Computed values

compound, symmetry, method, result
Cu4Sn2S5, #166, DFT (r2SCAN), reflectivity at 450 nm 44 %; reflectivity at 550 nm 41 %; reflectivity at 633 nm 33 %; reflectivity at 650 nm 32 %
CrSiF6, #2, r2SCAN+U, electron density-of-states effective mass 9.0 mₑ; effective density of states for electrons at room temperature 6.8e+20 cm^-3; E(next same-spin CB) − E(lowest CB) 3.08 eV; E_CBM(opposite spin) − E_CBM 2.13 eV; mh 31 mₑ; valence-band density-of-states effective mass 17 mₑ
KTlPaCl6, #163, r2SCAN+rVV10, main component Vzz of the EFG tensor at K 0.85 ×10²¹ V/m²; quadrupole asymmetry parameter for potassium 0.00; magnitude of the K quadrupole coupling constant 1.23 MHz; highest K NQR frequency 0.617 MHz; main component Vzz of the EFG tensor at Tl 5.10 ×10²¹ V/m²; quadrupole asymmetry parameter for thallium 0.00
Sc6AsO12, #148, DFT (r2SCAN), Sc-3d N(EF) per eV per Sc atom 0.052; As-4s N(EF) per eV per As atom 0.002; As-4p N(EF) per eV per As atom 0.003; O-2p N(EF) per eV per O atom 0.60
C4H5CoN9, #14, r2SCAN+rVV10, electron density-of-states effective mass 20 mₑ; effective density of states for electrons at room temperature 2.3e+21 cm^-3; E(next same-spin CB) − E(lowest CB) 0.00 eV; valence-band density-of-states effective mass 18 mₑ; NV (300 K) 1.9e+21 cm^-3; energy separation to the next valence band of the same spin 0.00 eV
EuAl2Se4, #66, r2SCAN+rVV10, 44 component of the elastic stiffness tensor in Voigt notation 15.7 GPa; 55 component of the elastic stiffness tensor in Voigt notation 24.0 GPa; 66 component of the elastic stiffness tensor in Voigt notation 28.3 GPa
C14H14ClN, #2, r2SCAN+rVV10 shifted to the HSE06 gap, static refractive index n(0) 1.84; ion-clamped dielectric constant 3.38; index of refraction at 589 nm 1.91; static electronic birefringence 0.448; optical birefringence at 589 nm 0.535; Abbe number 16
RhZn2In, I4/mmm, DFT (r2SCAN), spectral position of the reflectivity minimum 620 nm; reflectance at the dip minimum 47 %